Compound, Space group, System, Functional, Remark, Result
adsorbed RuO4 on a bare β-Ga2O3 (010) surface, -, "adsorbed without dissociation, 0.73/nm²", rev-vdW-DF2//r2SCAN+rVV10, "not checked against measurements; the gap nearly closes, so it's sensitive to the cell and method; the surface is metastable, as it has a lower form", binding energy to the surface (negative if bound) -1.44 eV
amorphous oxide with a metal composition of In:Ga:Zn = 2:3:1, -, "36 Ga atoms, defect-free, melt-quenched sample 7", r2SCAN meta-GGA, not checked against measurements; a learned potential made the glass, "Ga 1s XPS binding energy shift from the all-Ga average (initial-state approximation, mean of the 28 sites coordinated to 4 O) -0.01 eV; Ga 1s XPS binding energy shift from the all-Ga average (initial-state approximation, mean of the 8 sites coordinated to 5 O) 0.03 eV"
a-InZnO (In:Zn = 2:1), -, "In atom (neighbours O at 2.01, 2.15, 2.35, 2.36 and 2.50 Å; H at 1.76 Å; nearest metal Zn at 3.07 Å; 1.76 Å from the defect) at an O vacancy holding one H (charge -1; as H on metal; the missing O was bonded to 3 In and 1 Zn; nearest metals In at 1.9 Å, In at 2.1 Å, In at 2.6 Å, Zn at 2.7 Å and In at 2.9 Å)", HSE06 ΔSCF on r2SCAN geometries, "not checked against measurements; a learned potential made the glass; it may ionize in a larger cell; metals trap two of the electrons, and in HSE06 such forms are almost never as stable as charge +1; without the cell's charged background, about 0.2 eV higher per unit of positive charge", core-electron binding energy shift ΔCEBE of In 3d from the In mean in the defect-free film -0.27 eV
a-Al2O3 functionalized with OH at 7.2 groups/nm², -, "C atom (bonded to 2 H and 2 C; one of 2 alike) of intact adsorbed BuOH, surface concentration Γ = 0.90 nm⁻²", PBEsol ΔSCF on r2SCAN+rVV10 geometries, "not checked against measurements; one small patch, and a learned potential made the glass; the surface is metastable, as it has a lower form", "core-level C 1s binding-energy shift (relative to C bonded to 2 H and 2 C in gaseous BuOH, a mean over 2 such atoms) -0.15 eV"
ferroelectric orthorhombic hafnium dioxide, -, "(Si(Hf) + Ti(Hf)) complex, ground-state structure at each charge state q", HSE06 hybrid DFT, not checked against measurements, (0/-) thermodynamic transition level above the valence band edge 3.89 eV; ∂(ε(0/-1) − E_VBM)/∂P 4 meV/GPa; pressure coefficient of the depth of the (0/-1) charge transition level below the conduction band edge 5 meV/GPa
"Br-covered InP(110) at a coverage of 16.3 Br atoms/nm², starting from the clean surface", -, "periodic surface cell, 1.47 nm² in area", r2SCAN+rVV10, "a lower structure may exist; a rebuilt layer, which a real surface needn't reach", "mean net atomic charge (Bader) before modification, surface In that gains 1 added Br neighbours 0.94 e; mean net atomic charge (Bader) after modification, surface In with 1 added Br neighbours 1.05 e; mean interatomic distance, prior to modification, along the In–P back bonds that stay intact, for surface In binding 1 added Br 2.564 Å; mean d(In–P) of intact back bonds, post-modification, surface In with 1 added Br 2.609 Å"
"H2O2-driven scission of the Hf–O bond of Hf(OH)3–OZr(OH)3, a cluster model of doped or mixed HfO2, in aqueous solution without O–O scission", -, "3 additional explicit waters, etchant concentration 1 mol/L, via initial coordination of the entering group to the metal", ωB97M-V/SMD//B3LYP-D4, "this method missed its lab check; the metal has fewer neighbors than in many solids, so may react far more easily than its film; the metal may hold too few waters; ωB97M-V's barriers on metals are below measured ones; forms with a further bridge, which can be much lower, were left out", "gas-phase electronic term ΔE‡_gas of the Gibbs energy of activation at 25 °C 87.4 kJ/mol; implicit solvation contribution to the free energy barrier at 25 °C -36.5 kJ/mol; zero-point correction to the Gibbs free energy barrier at 25 °C 3.1 kJ/mol; thermal enthalpy contribution to the Gibbs free energy of activation at 25 °C -4.3 kJ/mol; ΔG‡ − ΔH‡ at 25 °C (entropic term, −TΔS‡) 7.3 kJ/mol"
"elementary step CH3CHCH2* → CH2CHCH2* + H* on the Cl-precovered (5.1 per nm²) Si-terminated IrSi(011) surface, axes b < a < c", -, slab area 1.57 × 10⁻¹⁴ cm² per cell, harmonic transition-state theory on optB88-vdW//rev-vdW-DF2, "the same calculation in rev-vdW-DF2 missed its lab check on clean surfaces' barriers; the layer rearranges into a higher form than its reference, and a lower one may exist; any barrier to entering the layer is left out", "common logarithm of the reaction probability per surface collision from the gas phase at 300 °C, layer blocking not included -4.0"
a-InZnO (In:Zn = 1:1), -, "Zn atom (bonded to 4 O at 1.93 to 2.00 Å), defect-free, melt-quenched sample 7", HSE06 on r2SCAN geometries, such values missed their lab check; a learned potential made the glass, ⁶⁷Zn quadrupolar coupling constant C_Q 17.3 MHz
a-GaZnO (Ga:Zn = 1:1), -, nearest metal to an H on metal at an O vacancy holding one H (charge +1), LAK ΔSCF on r2SCAN geometries, not checked against measurements; a learned potential made the glass; some sites include a lasting rearrangement of the glass, site-to-site variation (1σ) in the Zn 2p core-level shift across the 10 sites where the atom in question is Zn 0.26 eV
Si (silicon), Fd-3m, "Be_Si at the extrinsic Frank partial, Burgers vector 1/3⟨111⟩, line along ⟨110⟩, fault plane (111), core structure: 5/7 ring, with every atom fourfold, one defect per 15.4 Å of line", r2SCAN meta-GGA, -, "dNN(Be), bulk, q = -2 2.21 Å; Löwdin atomic charge on Be in the bulk (q = -2) 1.36 e"
gas-phase dissociative ionization e⁻ + ZnEt(NMe2) → ZnEt + NMe2⁺ (rearranged) + 2 e⁻, -, -, r2SCAN-D4//ωB97X-D3(BJ), not checked against measurements, thermochemical onset at 0 K 8.67 eV
TiSi (titanium monosilicide), Pnma, "unsupported Ø 1.36 nm nanowire with [010] axial orientation, made, modeled as a periodic Ti18Si18 cell of 36 atoms", RPBE on rescaled r2SCAN geometries, functionals differ widely on its moments, density of states at the Fermi level 0.668 states/(eV atom)
amorphous oxide with a metal composition of In:Ga:Zn = 1:1:2, -, "O atom (neighbours Zn at 1.97 Å (which has 4 O), Zn at 2.07 Å (5 O), In at 2.13 Å (6 O), In at 2.29 Å (6 O)), defect-free, melt-quenched sample 8, broadened by 1 eV, energy scale aligned to the experimental peak of ZnO", r2SCAN with a full core hole, not checked against measurements; a learned potential made the glass, maximum cross-section σ_max of the 1st of 3 O K-edge absorption peaks 1.11 Mb; O K-edge absorption cross section at the 2nd of 3 peaks 0.79 Mb; O K-edge absorption cross section at the 3rd of 3 peaks 0.40 Mb
α-cristobalite SiO2(101) with 4.9 single silanols per nm², -, "band of the O-H stretch of OH bonded to Zr (the 3rd highest in wavenumber of 3 such; one mode per cell) at the reacting site before the step Zr-O-H* + Hf(NMe2)4 → Zr-O-Hf(NMe2)3* + HNMe2 (earlier: ZrCl4 binds at O-H and loses Cl as HCl, then H2O replaces the grafted group's Cl with OH, releasing HCl (three times)), 1.6 nm² cell", rev-vdW-DF2, such values missed their lab check in r2SCAN+rVV10, harmonic frequency ω 3678 cm-1
bare Ta(110) facet, -, "reaction Cl* + H* → HCl (ligand's removal by adsorbed hydrogen; following HCl → Cl* + H*), slab model with a 1.23 nm² lateral cell", rev-vdW-DF2//r2SCAN+rVV10, not checked against measurements; no saddle was found, activation barrier 3.46 eV
a single W adatom on Ru(0001) with Cu in a quarter of its top layer, -, -, RPBE, the same calculation in r2SCAN+rVV10 missed its lab check on metal adatoms; the added element's arrangement is assumed, "E_ads (vs. isolated atom, negative = bound) -6.484 eV"
hexagonal boron nitride, -, "(C(B) + H(i)) complex, at the measured lattice, charge +1, spin 1/2, about C3v symmetry, nucleus: B with 3 N at 1.44 to 1.46 Å, 4.59 Å from the atom with the most spin, mean of 3 alike", DD-PBE0 on HSE06 geometries, this charge is never the stable one, isotropic ¹¹B hyperfine coupling constant -1.50 MHz; A_dip(¹¹B) (A∥ = A_iso + 2A_dip) 0.36 MHz; ¹¹B quadrupolar coupling constant CQ 3.73 MHz; local spin population from Voronoi analysis 0.000 electrons
clean InAs(001)-β2(2×4), -, "reaction PH3(g) → PH2* + H* (dissociative adsorption) at the two atoms of one dimer (bare As and bare As), the dimer is a top one, 2.96 nm² cell", rev-vdW-DF2//r2SCAN+rVV10, not checked against measurements, E_ads of the unreacted molecule (negative = bound) -0.50 eV; reaction energy relative to the separated reactants 0.18 eV
gaseous Ni(NMe2)2, -, name: bis(dimethylamido)nickel, G0W0@ωB97X-D3(BJ)//ωB97X-D3(BJ), not checked against measurements; a ground state's spin is unsure, "IE of occupied level 7, numbered from the top with degenerate levels merged 10.0 eV; IE of occupied level 8, numbered from the top with degenerate levels merged 10.0 eV; IE of occupied level 9, numbered from the top with degenerate levels merged 10.7 eV; IE of occupied level 10, numbered from the top with degenerate levels merged 10.8 eV; IE of occupied level 11, numbered from the top with degenerate levels merged 11.0 eV; IE of occupied level 12, numbered from the top with degenerate levels merged 11.9 eV"
HfB2 (hafnium diboride), P6/mmm, Fe(Hf), RPBE on r2SCAN geometries, not checked against measurements; may not be converged with the cell's size, heat of solution of iron (references: bulk Fe and bulk Hf) 3.61 eV
rutile stannic oxide, -, "Cr(Sn), charge +2, spin 1, about C2v symmetry, nucleus: Sn with 6 O at 2.05 to 2.13 Å, 3.16 Å from the atom with the most spin, mean of 2 alike", HSE06 hybrid DFT, the isotropic part lacks core polarization, a_iso(¹¹⁹Sn) -200 MHz; ¹¹⁹Sn dipolar hyperfine coupling T (A∥ = a_iso + 2T) -6.11 MHz
Ni on Si's site near the interface of pseudomorphic Si0.75Ge0.25 on Si(001), -, "1.9 Å deep on the Si side of interface 1, 4 Si bonds at the site", HSE06 hybrid DFT, one site in one model, -1/-2 CTL with respect to the VBM of Si 1.02 eV; depth of the (-1/-2) transition level below the Si conduction band edge 0.11 eV
tetragonal SrTiO3, I4/mcm, "Al on Ti's site next to F on O's site, charge +1, spin 1/2, on the O site with 4 Sr and 2 Ti at a mean 2.49 Å, about C1 symmetry, nucleus: F with 1 Al at 2.00 Å, 1 Ti at 2.20 Å and 2 Sr at 2.64 to 2.72 Å, part of the defect, 2.64 Å from the atom with the most spin", DD-PBE0 on HSE06 geometries, some of the distortion may be the host's own, a_iso(¹⁹F) -15.5 MHz; axial component b of the fluorine-19 hyperfine interaction (A∥ = a_iso + 2b) 1.06 MHz; local spin population from Voronoi analysis -0.003 electrons
a-GaZnO (Ga:Zn = 1:5), -, "O atom (bonded to 1 Ga and 3 Zn; 2.14 Å from the defect) at interstitial H (charge -1; as a hydroxyl; nearest metals Zn at 2.4 Å, Zn at 2.4 Å, Zn at 2.5 Å, Ga at 2.6 Å and Zn at 2.8 Å)", r2SCAN meta-GGA, "such values missed their lab check; a learned potential made the glass; metals trap two of the electrons, and in HSE06 such forms are almost never as stable as charge +1", ¹⁷O quadrupole coupling C_Q (eQV_zz/h) 2.58 MHz; quadrupole asymmetry parameter η 0.27
excess Zn atom in non-crystalline Hf41Si11N48, -, "optimized from starting points in the largest free-volume pockets, avg. over sites", RPBE on r2SCAN geometries, the same calculation in r2SCAN missed its lab check; a learned potential made the glass; some hops don't start from their lowest state; other atoms move most in some hops; single hops understate the barrier to diffusion, "min Em (single hop) 0.86 eV; solution energy at the saddle point of the lowest-barrier hop, relative to bulk Zn 1.79 eV"
gas-phase ligand exchange Mo(CH2CHCH2)Cp(CO)2 + Al(C2H5)3 → Mo(C2H5)Cp(CO)2 + Al(CH2CHCH2)(C2H5)2, -, -, ωB97M-V//ωB97X-D3(BJ), -, "κ_Eckart (highest TS, 100 °C) 1; κ_Eckart (highest TS, 200 °C) 1; κ_Eckart (highest TS, 300 °C) 1; κ_Eckart (highest TS, 400 °C) 1"
bixbyite indium sesquioxide, -, "Ca(In), on In bonded to 6 O at 2.18 Å on average, magnetization 2 μB per cell at charge +1 and 1 μB per cell at charge 0", HSE06 hybrid DFT, the same atoms are lower as another defect; the host itself traps this carrier about as well, (+/0) thermodynamic transition level above the valence band edge 0.35 eV; (+/0) thermodynamic transition level below the conduction band edge 2.26 eV
a-InGaO (In:Ga = 1:2), -, "O atom (neighbours Ga at 1.94 Å (which has 5 O), Ga at 2.03 Å (6 O), In at 2.16 Å (5 O), In at 2.36 Å (6 O)), defect-free, melt-quenched sample 7, broadened by 1 eV, energy scale aligned to the experimental peak of ZnO", r2SCAN with half a core hole, such values missed their lab check; a learned potential made the glass, photon energy at which the O K-edge absorption cross section first reaches 0.25 Mb 531.84 eV; O K-edge XAS centroid (528–548 eV) 538.78 eV; location of the 1st of 4 maxima in the O K-edge absorption cross-section 535.2 eV; hν at the 2nd of 4 O K-edge absorption maxima 538.4 eV; O K-edge XAS peak energy E_peak (3rd of 4) 541.0 eV; location of the 4th of 4 maxima in the O K-edge absorption cross-section 546.5 eV
m-HfO2 (space group P21/c) with uncompensated oxygen vacancies at 3.12% of oxygen sites, -, "pseudomorphic to the polar phase's (111) plane biaxially strained by +2%, adopting its own minimum-energy orientation, Hf32O62 cell", DFT-LDA, not checked against measurements, energy relative to the polar orthorhombic Pca2_1 film -12.7 meV per formula unit
a-GaZnO (Ga:Zn = 2:1), -, "Zn atom (bonded to 4 O; 3.89 Å from the defect) at an O vacancy holding one H (charge +1; as H on metal; the missing O was bonded to 2 Ga and 1 Zn; nearest metals Ga at 1.6 Å, Zn at 2.4 Å, Ga at 2.4 Å, Ga at 3.1 Å and Ga at 3.1 Å)", r2SCAN meta-GGA, "not checked against measurements; a learned potential made the glass; without the cell's charged background, about 0.2 eV higher per unit of positive charge; with the core hole its sign may differ", initial-state Zn 1s core-level binding energy shift relative to the Zn average in the defect-free film -0.38 eV; change in the atom's initial-state Zn 1s binding energy on introducing the defect 0.21 eV
perovskite CaTiO3 with 1 Ca replaced by Sr and 1 Ti by Hf in a supercell of 8 formula units, -, "space group P1, single quasi-random configuration, relaxed stress-free cell, referred to pseudocubic axes a ≤ b ≤ c", GGA-PBEsol, "not checked against measurements; the perovskite cell's tilts and polarity may come from its cation order; the cell is polar, so this may be a frozen ferroelectric's response; includes local shifts around the defects", ionic dipole moment per unit volume from formal charges 11.2 μC/cm²